Simulation summary

hexagonal Mo₄B₂SnGe (P-6m2, hexagonal) was studied in DFT (LDA), where its mean density of states in a window of roughly ±0.2 eV centred on EF equals 0.498 states/eV per atom. Within OFR2, tetragonal MgHfZrIn₃ (I4/mmm, tetragonal) is found to have an E_f of -0.23 eV atom⁻¹. Within DFT-r2SCAN, Sc5Co4Ni (P4/mmm) (+2.4% uniaxial strain along [100], other dimensions held) (remark: without LO-TO splitting) is found to have a highest-frequency Γ mode without LO–TO splitting of 300 cm-1. trigonal In₅AlN₃P₃ (P3m1, trigonal) was studied in LAK, where its mean density of states in a window of roughly ±0.4 eV centred on EF equals 0.046 states/eV per atom.